* zincite (zinc oxide), lithium–aluminum defect pair (Li(Zn)–Al(Zn)), charge 0, Cs symmetry, local vibrational mode: the 7th highest of 10, in a phonon gap: r2SCAN meta-GGA (remark: its lab check passed, but had no case like this) isotope shift Δω of the harmonic mode frequency for the ⁶Li defect relative to the ⁷Li defect 2.9 cm-1
* rhombohedral perovskite lanthanum aluminate, nitrogen–nitrogen defect pair (N(O)–N(O)), charge +2, C1 symmetry, local vibrational mode: the only one, mainly a stretch of N-N: r2SCAN meta-GGA (remark: its lab check passed, but had no case like this) Δω_harm (¹⁴N → ¹⁵N at both defect N sites) -47.8 cm-1
* zinc-blende aluminum arsenide (F-43m), hydrogen–carbon defect pair (H(i)–C(As)), charge 0, C3v symmetry, local vibrational mode: the 7th highest of 9, in a phonon gap: r2SCAN meta-GGA (remark: its lab check passed, but had no case like this) ¹²C→¹³C isotope shift of the harmonic frequency for the defect's C atom -2.5 cm-1
* zinc-blende gallium arsenide (F-43m), nitrogen–beryllium defect pair (N(As)–Be(Ga)), charge -1, C3v symmetry, local vibrational mode: the 4th highest of 4, 2-fold degenerate: r2SCAN meta-GGA change in harmonic vibrational frequency on ¹⁵N labelling of the ¹⁴N atom of the defect -2.5 cm-1
* 4H-silicon carbide (P63mc), gallium–boron defect pair (Ga(Si)–B(Si)), 4H polytype, charge -1, C1 symmetry, local vibrational mode: the 3rd highest of 3, in a phonon gap: r2SCAN meta-GGA (remark: its lab check passed, but had no case like this) Δω_harm (¹¹B→¹⁰B at defect B) 4.5 cm-1, ¹²C→¹³C isotope shift of the harmonic frequency for one C atom 1.68 Å from the defect's B -7.7 cm-1
* cubic scandium oxide (Ia-3), vacancy–nitrogen defect pair (V(Sc)–N(O)), charge 0, C1 symmetry, local vibrational mode: the only one, mainly a stretch of O-N: r2SCAN meta-GGA (remark: its lab check passed, but had no case like this) change in harmonic vibrational frequency on ¹⁵N labelling of the ¹⁴N atom of the defect -26.5 cm-1, Δω_harm (¹⁶O → ¹⁸O at an O site 1.26 Å from the defect N) -36.3 cm-1
* hexagonal lanthanum oxide, vacancy–silicon defect pair (V(O)–Si(La)), charge +2, at a 6-fold site of O, C1 but nearly Cs symmetry, local vibrational mode: the highest of 4: r2SCAN meta-GGA (remark: its lab check passed, but had no case like this) ²⁸Si→³⁰Si isotope shift of the harmonic frequency for the defect's Si atom -13.5 cm-1
* wurtzite gallium nitride (P63mc), vacancy–boron defect pair (V(N)–B(Ga)), charge +3, Cs symmetry, local vibrational mode: the 2nd highest of 9: r2SCAN meta-GGA Δω_harm (¹¹B→¹⁰B at defect B) 30.4 cm-1
* α-quartz germanium dioxide (P3121), nitrogen–nitrogen defect pair (N(O)–N(O)), charge +1, C1 symmetry, local vibrational mode: the 3rd highest of 5, in a phonon gap: r2SCAN meta-GGA (remark: its lab check passed, but had no case like this) Δω_harm (¹⁴N → ¹⁵N at both defect N sites) -13.1 cm-1, harmonic wavenumber shift Δν for ¹⁸O-for-¹⁶O substitution at a neighboring oxygen atom -24.4 cm-1
* ZB indium phosphide, hydrogen–boron defect pair (H(i)–B(In)), charge -1, C3v symmetry, local vibrational mode: the 3rd highest of 7 found about its light atoms, 2-fold degenerate: r2SCAN meta-GGA (remark: the defect has a further local mode, which wasn't calculated) Δω_harm (¹¹B→¹⁰B at defect B) 21.0 cm-1
* cubic BAs (F-43m), C on As's site next to interstitial H, charge -1, C3v symmetry, local vibrational mode: the 6th highest of 7 found about its light atoms, in a phonon gap: r2SCAN meta-GGA (remark: its lab check passed, but had no case like this; further local modes may be missing) ¹²C→¹³C isotope shift of the harmonic frequency for the defect's C atom -11.7 cm-1
* MgO (Fm-3m), B on Mg's site next to F on O's site, charge 0, Cs symmetry, local vibrational mode: the highest of 2: r2SCAN meta-GGA (remark: its lab check passed, but had no case like this) Δω_harm (¹¹B→¹⁰B at defect B) 32.9 cm-1